Computed values

Calculations on CaWO4 (calcium tungsten oxide) [I41/a] with HSE yield a calculated band gap of 5.6 eV.
Calculations on intermetallic CoAu2Pd [P4/mmm] with MACE-MPA-0 (machine-learned potential) yield a formation energy of 0.1 eV per atom.
Calculations on Sr2FeMoSe6 (strontium iron molybdenum selenide) [Fm-3m] with GGA-PBEsol (remark: doubtful) yield a largest spin moment on one atom of 2.886 μB.
With HSE, we obtain for černýite (Cu2CdSnS4) (uniaxial [110] strain of -0.5%) a mean transverse strain of 0.165 %.
Calculations on intermetallic Sr3Pt [P6322] with GGA-PBEsol yield a volume of 40 Å³ per atom.
With BEEF-vdW, we obtain for ordered Cd0.4Hg0.6S [R3m] a formation energy of -0.3 eV per atom.
With SCAN+rVV10, we obtain for intermetallic Pt2In [P63/mmc] (at 15 GPa) a density of states within about 0.2 eV of the Fermi level of 0.302 states/eV per atom.
With r²SCAN, we obtain for In2Ga3AlAs6 (indium gallium aluminum arsenide) [C2] (36% unlike-species pairs, C2 ordering) an energy relative to the C222 order of -1.485 meV/atom.
With SevenNet-0 (machine-learned potential), we obtain for SnHf2S5Te [P3m1] (remark: doubtful: it includes the strain energy of another functional's geometry) a formation energy of -0.9 eV per atom.
With GGA-PBEsol, we obtain for Mg2AlTaO6 (magnesium aluminum tantalum oxide) [R3] an elastic constant C13 of 114.7 GPa, an elastic constant C33 of 323.5 GPa, an elastic constant C44 of 106.9 GPa, a Poisson's ratio (Hill average) of 0.266, a longitudinal speed of sound in a polycrystal of 7.637 km/s and a transverse speed of sound in a polycrystal of 4.315 km/s.
Calculations on ThOF2 [Pmmn] with SCAN (remark: doubtful) yield a mean electron effective mass of 2.96 electron masses.
With GGA-PBEsol, we obtain for La4Pd5In [P4/mmm] a formation energy of -0.7 eV per atom.
With GFN1-xTB (tight binding), we obtain for InBi4Se7 (indium bismuth selenide) [P-3m1] a volume of 25 Å³ per atom.
With HLE17, we obtain for Ti2InN (titanium indium nitride) [R3m] (-4.5% (11-20) biaxial strain, out-of-plane dimension fixed) a density of states within about 0.2 eV of the Fermi level of 0.596 states/eV per atom and a mean Fermi velocity of 2.416 10⁵ m/s.
Calculations on intermetallic ZnBi2 [P-3m1] (+5.4% [1-100]/[0001] shear strain) with r²SCAN (remark: doubtful) yield an energy relative to the unstrained cell of -6.822 meV/atom.
Calculations on GaB2N2P [Fmm2] with rev-vdW-DF2 yield a hole mass (harmonic mean over directions) of 0.842 m_e.
Calculations on NaTiS2 (sodium titanium sulfide) [P-3m1] with GGA-PBEsol yield a bulk modulus of 67 GPa.
Calculations on NbSn2 [Fddd] (+1.6% biaxial strain in the (001) plane) with GGA-PBEsol yield a density of states within about 0.4 eV of the Fermi level of 0.535 states/eV per atom, an energy relative to the unstrained cell of 7.002 meV/atom and a mean in-plane stress, positive in tension of 3.221 GPa.
Calculations on Ni2PtSi (nickel platinum silicide) [Pmma] with MACE-MPA-0 (machine-learned potential) (remark: doubtful: the cell's symmetry or starting geometry may have kept it from a lower structure) yield a formation energy of -0.4 eV per atom.
Calculations on P [R-3m] (at 2 GPa) with HSE06+D3 yield a calculated smallest direct gap of 3.027 eV. When P (A17, Cmce) at ambient pressure is measured, the band gap is 0.3 eV.
Calculations on C2H4N2Se2 [P21/c] with r²SCAN (remark: doubtful: it includes the strain energy of another functional's geometry) yield a formation energy of 0.1 eV per atom.
With PET-OMat-S (machine-learned potential), we obtain for In2Au2Sn3 [I4/mmm] (+1% uniaxial strain along [010]) a volume of 25 Å³ per atom.
With PET-MAD-S 1.6 (machine-learned potential), we obtain for CuCd2GaTe4 (copper cadmium gallium telluride) [I-42m] a volume of 31 Å³ per atom.
Calculations on Li2S (lithium sulfide) [P63/mmc] with GGA-PBEsol yield a calculated smallest direct gap of 3.483 eV.